Calculated properties

formula	symmetry	functional	result
Ag4TiTe4	I-42m	GAM	median photon energy hν for optical transitions 2.918 eV
BeAg2SiTeSe3	P1	HSE06	median photon energy hν for optical transitions 5.921 eV; ΔE_mix vs. I-4 BeAg2SiTe4 and I-4 BeAg2SiSe4 10.35 meV atom⁻¹
YMoN3	C2/c	GGA-PBEsol	median photon energy hν for optical transitions 4.719 eV
B8C4SeS3	C2	HSE06	median photon energy hν for optical transitions 8.569 eV; ΔE_mix vs. I-42d B2CS and I-42d B2CSe 11.72 meV atom⁻¹
FeAl3	P4_2/mnm	B1WC	median photon energy hν for optical transitions 4.065 eV
ordered Sn0.25Si0.75	P1	HSE06	median photon energy hν for optical transitions 3.224 eV; ΔH_mix from the P43212 end members Si and Sn 100.4 meV atom⁻¹
InAl2Ga2Sb5	Imm2	evGW0@r2SCAN	median photon energy hν for optical transitions 4.170 eV
BiGa2AlN4	Ama2	HSE12	median photon energy hν for optical transitions 6.391 eV
Ga2Al3InN6	P1	r²SCAN	median photon energy hν for optical transitions 8.159 eV; ΔE_mix vs. Cc GaAl2N3 and Cc GaIn2N3 25.41 meV atom⁻¹
LiNbO3-type MgTiO3	-	optPBE-vdW	median photon energy hν for optical transitions 6.162 eV
Lu2SnGeO7	Imma	GGA-PBEsol	median photon energy hν for optical transitions 8.851 eV; ΔE_mix vs. Fd-3m Lu2Sn2O7 and Fd-3m Lu2Ge2O7 4.692 meV atom⁻¹; directionally averaged hole effective mass (harmonic mean) 1.830 m₀
CdSnO3	R-3c	DD-r2SCANH	median photon energy hν for optical transitions 10.72 eV